Simulation summary

an extra Al atom in borosilicate glass with four B to 15 Si, Fermi level at mid-gap by r2SCAN+rVV10 on r2SCAN geometries (remark: not checked against measurements; the glass is a bond-switching model) -> stable charge state q 1 e